First-principles data

| formula | symmetry | functional | calculated VBM–CBM gap [eV] |
|---|---|---|---|
| SrMn3O4 | P4/mmm | PBEsol+DMFT | 0.83 |